Calculated properties

r²SCAN+rVV10 gives amorphous Hf–La–Al–O (20.1 at.% Hf, 8.3 at.% La, 7.6 at.% Al and 64 at.% O) (remark: a learned potential made the glass) a harmonic c_V at 100 K of 0.134 J g⁻¹ K⁻¹, a harmonic c_V at 150 K of 0.199 J g⁻¹ K⁻¹, a harmonic c_V at 200 K of 0.250 J g⁻¹ K⁻¹, a harmonic c_V at 250 K of 0.288 J g⁻¹ K⁻¹, a harmonic c_V at room temperature of 0.316 J g⁻¹ K⁻¹ and a harmonic c_V at 400 K of 0.352 J g⁻¹ K⁻¹.
r²SCAN predicts that amorphous Si–Mg–P–O (26.1 at.% Si, 7.1 at.% Mg, 2.1 at.% P and 64.7 at.% O) (remark: a learned potential made the glass) has a static dielectric constant of 4.897.
r²SCAN+rVV10 gives amorphous InSeS (atomic ratio In:Se:S = 8:56:36) (remark: a learned potential made the glass; this method failed its lab check; its conductivities tend to be low) an AF thermal conductivity at room temperature of 0.130 W/m·K and a thermal diffusivity a (T = 300 K) of 0.0986 mm²/s.
r²SCAN+rVV10 predicts that amorphous Zr–La–O (31.4 at.% Zr, 2.4 at.% La and 66.3 at.% O) (remark: a learned potential made the glass) has a Cahill–Pohl κ_min at room temperature of 1.1 W/m·K, a high-temperature amorphous limit of thermal conductivity (Cahill–Pohl) of 1.2 W/m·K, a longitudinal speed of sound of 6.00 km s⁻¹ and a shear-wave velocity V_S of 3.08 km s⁻¹.